Computed values

r2SCAN predicts that an O atom (bonded to 1 In, 1 Ga and 1 Zn; 3.19 Å from the defect) at interstitial H (charge -1; as H on metal; nearest metals Zn at 1.7 Å, Zn at 1.7 Å, Zn at 2.6 Å, Zn at 2.8 Å and Zn at 3.3 Å) in amorphous InGaZnO4 (remark: not checked against measurements; a learned potential made the glass; usually not the lowest form at this charge; includes a lasting rearrangement of the glass; without the cell's charged background, about 0.2 eV higher per unit of positive charge; with the core hole its sign may differ) has an O 1s BE shift (initial state only) vs. mean O BE of the defect-free film of -0.40 eV and a ΔE_B(O 1s, initial state) with respect to the same site in the defect-free cell of 0.03 eV.

r2SCAN gives an O atom (bonded to 3 Ga; 2.34 Å from the defect) at an O vacancy (charge +2; the missing O was bonded to 3 Ga; nearest metals Ga at 2.6 Å, Ga at 2.8 Å, Ga at 2.8 Å, Ga at 3.0 Å and Ga at 3.2 Å) in Ga2O3 (amorphous) (remark: not checked against measurements; a learned potential made the glass; without the cell's charged background, about 0.2 eV higher per unit of positive charge; with the core hole its sign may differ) an O 1s BE shift (initial state only) vs. mean O BE of the defect-free film of 0.52 eV and a ΔE_B(O 1s, initial state) with respect to the same site in the defect-free cell of 0.26 eV.